Formula; Space group; Case; Theory; Remark; Result
NbSi₂; P6₂22, No. 180; suspended 0.48 nm diameter [0001]-oriented nanowire, periodic Nb₃Si₅ cell of 8 atoms, current parallel to the wire, at 300 K; RPBE on rescaled r²SCAN geometries; "not checked against measurements; partly reconstructed from the ideal cut; very sensitive to the Fermi level"; "Sharvin conductance 1.02 G₀; ballistic conductance per unit area 0.438 ×10¹⁵ S/m²; ballistic G/A as a fraction of the bulk value 1.29; conductivity normalised by its bulk value at the same constant τ 0.789"
Co; P63/mmc; free-standing 1.05 nm diameter [0001] nanowire, 33 atoms per repeat, 300 K, current along the wire; GGA-PBEsol; "not checked against measurements; a lower magnetic state may have been missed"; Sharvin conductance at a Fermi-level offset of -0.2 eV 9.34 G₀
W₂N; I4₁/amd, No. 141; suspended 0.8 nm diameter [100]-oriented nanowire, periodic W₁₂N₆ cell of 18 atoms, current parallel to the wire, at 300 K; r²SCAN; "not checked against measurements; partly reconstructed from the ideal cut"; "Sharvin conductance 4.38 G₀; ballistic conductance per unit area 0.670 ×10¹⁵ S/m²; ballistic G/A as a fraction of the bulk value 0.762; conductivity normalised by its bulk value at the same constant τ 0.461"
Ag; Fm3̄m, No. 225; suspended 2.29 nm diameter [110]-oriented nanowire, 69-atom repeat unit, axial transport at 300 K; PBEsol on rescaled r²SCAN geometries; not checked against measurements; "Sharvin conductance at a Fermi-level offset of -0.2 eV 44.9 G₀; Sharvin conductance at a Fermi-level offset of -0.1 eV 45.8 G₀; Sharvin conductance at a Fermi-level offset of +0.1 eV 47.6 G₀; Sharvin conductance at a Fermi-level offset of +0.2 eV 47.1 G₀"
PtSi; Pnma, No. 62; suspended 1.17 nm diameter [100]-oriented nanowire, periodic Pt₂₀Si₂₀ cell of 40 atoms, current parallel to the wire, at 300 K; RPBE on rescaled r²SCAN geometries; "not checked against measurements; partly reconstructed from the ideal cut"; "Sharvin conductance 4.81 G₀; ballistic conductance per unit area 0.339 ×10¹⁵ S/m²; ballistic G/A as a fraction of the bulk value 0.782; conductivity normalised by its bulk value at the same constant τ 0.344"
Os2Al3; I4/mmm; free-standing 1.06 nm diameter [100] nanowire, 20 atoms per repeat, as Al12Os8, 300 K, current along the wire; PBEsol on rescaled r²SCAN geometries; "not checked against measurements; functionals differ widely on its moments"; "Sharvin conductance 8.65 G₀; ballistic conductance per unit area 0.762 ×10¹⁵ S/m²; ballistic G/A as a fraction of the bulk value 1.37; conductivity normalised by its bulk value at the same constant τ 0.816; majority-spin ballistic conductance fraction G_maj/(G_maj + G_min) 47 %"
Al₃Ru₂; I4/mmm, No. 139; suspended 1.21 nm diameter [110]-oriented nanowire, periodic Al₂₂Ru₁₅ cell of 37 atoms, current parallel to the wire, at 300 K; r²SCAN; "not checked against measurements; magnetic here, unlike the bulk, perhaps spuriously; functionals differ widely on its moments"; "Sharvin conductance 5.25 G₀; ballistic conductance per unit area 0.354 ×10¹⁵ S/m²; ballistic G/A as a fraction of the bulk value 0.690; conductivity normalised by its bulk value at the same constant τ 0.379; majority-spin ballistic conductance fraction G_maj/(G_maj + G_min) 58 %"
TiSi₂; Cmcm, No. 63; suspended 1.23 nm diameter [001]-oriented nanowire, periodic Ti₁₀Si₂₀ cell of 30 atoms, current parallel to the wire, at 300 K; r²SCAN; "not checked against measurements; very sensitive to the Fermi level"; "Sharvin conductance 4.11 G₀; ballistic conductance per unit area 0.267 ×10¹⁵ S/m²; ballistic G/A as a fraction of the bulk value 0.713; conductivity normalised by its bulk value at the same constant τ 0.447"
TiN; Fm3̄m, No. 225; suspended 0.63 nm diameter [111]-oriented nanowire, periodic Ti₁₂N₁₂ cell of 24 atoms, current parallel to the wire, at 300 K; RPBE on rescaled r²SCAN geometries; not checked against measurements; "Sharvin conductance at a Fermi-level offset of -0.2 eV 0.903 G₀; Sharvin conductance at a Fermi-level offset of -0.1 eV 1.14 G₀; Sharvin conductance at a Fermi-level offset of +0.1 eV 2.08 G₀; Sharvin conductance at a Fermi-level offset of +0.2 eV 1.65 G₀"
Ru₂Si; Pnma, No. 62; suspended 0.58 nm diameter [001]-oriented nanowire, periodic Ru₁₀Si₅ cell of 15 atoms, current parallel to the wire, at 300 K; RPBE on rescaled r²SCAN geometries; "not checked against measurements; partly reconstructed from the ideal cut; functionals differ widely on its moments"; "Sharvin conductance at a Fermi-level offset of -0.2 eV 1.17 G₀; Sharvin conductance at a Fermi-level offset of -0.1 eV 1.16 G₀; Sharvin conductance at a Fermi-level offset of +0.1 eV 1.31 G₀; Sharvin conductance at a Fermi-level offset of +0.2 eV 1.26 G₀"
ZrN; Fm3̄m, No. 225; suspended 0.45 nm diameter [100]-oriented nanowire, periodic Zr₃N₃ cell of 6 atoms, current parallel to the wire, at 300 K; PBEsol + non-self-consistent spin-orbit coupling on rescaled r²SCAN geometries; "not checked against measurements; run without spin, though it may be magnetic"; "Sharvin conductance at a Fermi-level offset of -0.2 eV 1.00 G₀; Sharvin conductance at a Fermi-level offset of -0.1 eV 1.02 G₀; Sharvin conductance at a Fermi-level offset of +0.1 eV 1.98 G₀; Sharvin conductance at a Fermi-level offset of +0.2 eV 2.01 G₀"
AlOs; Pm3̄m, No. 221; suspended 1.21 nm diameter [110]-oriented nanowire, periodic Al₁₈Os₁₈ cell of 36 atoms, current parallel to the wire, at 300 K; RPBE on rescaled r²SCAN geometries; "not checked against measurements; functionals differ widely on its moments"; "Sharvin conductance 5.24 G₀; ballistic conductance per unit area 0.347 ×10¹⁵ S/m²; ballistic G/A as a fraction of the bulk value 0.260; conductivity normalised by its bulk value at the same constant τ 0.0785; majority-spin ballistic conductance fraction G_maj/(G_maj + G_min) 47 %"
Pt2Si; I4/mmm; free-standing 0.63 nm diameter [100] nanowire, 8 atoms per repeat, as Pt5Si3, 300 K, current along the wire; PBEsol on rescaled r²SCAN geometries; "not checked against measurements; partly reconstructed from the ideal cut; gapped, so only thermal carriers conduct and the value is very unsure"; "Sharvin conductance 1.28 G₀; ballistic conductance per unit area 0.318 ×10¹⁵ S/m²; ballistic G/A as a fraction of the bulk value 0.636; conductivity normalised by its bulk value at the same constant τ 0.408"